LAK predicts that LuCo3 (space group R-3m) has a μ_spin(Lu) of 0.29 Bohr magnetons and a μ_spin(Co) of 2.13 Bohr magnetons.